{"formula": "beta-ZrSi", "sg": "Cmcm", "case": "(001) surface, 13.2 Å film", "xc": "MACE-MPA-0 (machine-learned potential)", "γ_surf [J/m²]": 1.89}
{"formula": "Ti2MoAl", "sg": "Fm-3m", "xc": "PBEsol", "volume per atom [A^3/atom]": 15.5}
{"formula": "hawleyite (cadmium(II) sulfide)", "case": "(110)-oriented surface, t_film = 16.8 Å", "xc": "PW91", "remark": "doubtful: it includes the strain energy of another functional's geometry", "γ_surf [J/m²]": 0.44}
{"formula": "(11-20) ordered Mg0.2Cd0.8Se surface", "sg": "R3m", "case": "t_film = 8.7 Å", "xc": "r²SCAN+D3(BJ)", "E_vac − E_CBM [eV]": 4.17}
{"formula": "(010) Ga3P2As surface", "sg": "Imm2", "case": "t_film = 5.9 Å", "xc": "RPBE", "E_vac − E_CBM [eV]": 4.73}
{"formula": "(001) α-cristobalite germanium oxide surface", "case": "t_film = 11.0 Å", "xc": "PBE", "average nearest-neighbour interatomic distance [angstrom]": 1.740, "separation of the film's two opposite outermost atomic planes [angstrom]": 10.52, "shortest nearest-neighbor distance [angstrom]": 1.639}
{"formula": "Ni2MnFe", "sg": "P4/mmm", "xc": "MEAM (force field)", "remark": "doubtful: it relaxed to a cell whose proportions differ from the given one's by over 8%; without LO-TO splitting", "highest-frequency Γ mode without LO–TO splitting [1/cm]": 267}
{"formula": "In3P2As", "sg": "Imm2", "xc": "r2SCAN", "electron band mass [m_0]": 0.05}
{"formula": "calcium difluoride (CaF2)", "sg": "Fm-3m", "case": "lanthanum at the calcium position, site fraction 1/8", "xc": "LDA", "remark": "doubtful: the moment doesn't fit the electron count, so bands are partly filled on this k-mesh", "total spin magnetic moment of the cell [Bohr magnetons]": 0.799, "largest local magnetic moment (spin contribution) [Bohr magnetons]": 0.187}
{"formula": "CoCuBC", "sg": "Amm2", "case": "aluminum at the cobalt position, site fraction 1/8", "xc": "PBEsol", "lattice parameter a [angstrom]": 2.707, "lattice constant b [angstrom]": 3.288, "lattice constant c [angstrom]": 7.359, "⟨d_NN⟩ (dopant site, 7-fold coordination) [angstrom]": 2.242, "relative change in volume per atom [%]": 1.623}
{"formula": "ordered Ge0.5Si0.5CrSe3", "case": "isolated sheet", "xc": "PBE", "ionisation energy [eV]": 5.66}
{"formula": "In2GaSe3", "case": "isolated sheet", "xc": "PBEsol", "average nearest-neighbour interatomic distance [angstrom]": 2.545, "thickness d from the bottommost to the topmost atom [angstrom]": 5.601, "lattice parameter a [angstrom]": 3.889, "lattice constant b [angstrom]": 23.67, "average distance from Ga to its 4 nearest neighbors [angstrom]": 2.509, "average distance from In to its 4 nearest neighbors [angstrom]": 2.653}